Computed values

Calculations on a (110)-oriented surface of Zr5Ru4Ni in P4/mmm, #123 (9.1 Å thick layer) with HSE12s yield a theoretical band gap of 0.00 eV.
With r²SCAN, we obtain for a (10-10)-oriented surface of Mg5Bi in P-62m, #189 (14.4 Å thick layer) a theoretical band gap of 0.00 eV.
With r²SCAN, we obtain for a (11-20)-oriented surface of CaScCu2Ga2 in P-3m1, #164 (4.3 Å thick layer) a theoretical band gap of 0.00 eV.
Calculations on Li2PbSnS2Se2 in P2, #3 with HSE06 yield a theoretical band gap of 2.48 eV.
With HSE12, we obtain for HfTi3C2N2 in R3m, #160 a theoretical band gap of 0.00 eV.
With r2SCAN+rVV10, we obtain for a sheet of LiCrBr4 in P2/m (1 layer) a theoretical band gap of 1.32 eV.
Calculations on the (110) surface of FePt2 in I4/mmm (9.6 Å film) with HSEsol yield a theoretical band gap of 0.00 eV.
With LDA, we obtain for a thin (110)-oriented layer of Pd8Cu (approximately 12 Å thick, {100} in cubic notation, with gold replacing the outermost palladium) a theoretical band gap of 0.00 eV.
Calculations on an isolated sheet of In2TeSe in P-3m1, #164 (2-layer-thick film) with r2SCAN+rVV10 yield a theoretical band gap of 1.27 eV.
With HSE06, we obtain for Hf4Zr2CoBi2 in Amm2, #38 a theoretical band gap of 0.00 eV.
With HSE06+D3, we obtain for HfTeSe4 in C2/m, #12 a theoretical band gap of 1.09 eV.
Calculations on CdHg4ZnS6 in Cm with HSE06 yield a theoretical band gap of 1.01 eV.
With PBEsol, we obtain for RbKCuAuCl2Br4 in I-4m2 (remark: doubtful: two programs disagree under PBEsol) a theoretical band gap of 0.29 eV.
Calculations on AgCuO2 in P21/c with HISS yield a theoretical band gap of 1.40 eV.
Calculations on Sn4SeS3Te4 in Cm with r2SCAN+rVV10 yield a theoretical band gap of 0.00 eV.
Calculations on a (11-20)-oriented surface of Ga4AlN2As3 in R3m, #160 (3.7 Å thick layer) with PBEsol yield a theoretical band gap of 1.98 eV.
Calculations on Ag6Al in I4/mmm, #139 with r²SCAN yield a theoretical band gap of 0.00 eV.
With HSE06, we obtain for a (100)-oriented surface of V2Ni13 in P-1, #2 (8.5 Å thick layer) a theoretical band gap of 0.00 eV.
Calculations on the (110) surface of Ir3InAl2 in P4/mmm (10.5 Å film) with HSE06 yield a theoretical band gap of 0.00 eV.
With HSE06, we obtain for MgYAg in P-62m, #189 a theoretical band gap of 0.00 eV.
With LDA, we obtain for a (100)-oriented surface of Ba6Au2Al in Fmmm, #69 (5.7 Å thick layer) a theoretical band gap of 0.00 eV.
Calculations on Fe4Sb4SeS3 in P1, #1 with HSE06 yield a theoretical band gap of 1.27 eV.
With vdW-DF-C09, we obtain for LiSr4Ta2NbO12 in I4/mmm, #139 a theoretical band gap of 2.54 eV.
With HSE06, we obtain for a (001)-oriented surface of NpS2 in P4/nmm, #129 (7.5 Å thick layer) a theoretical band gap of 0.00 eV.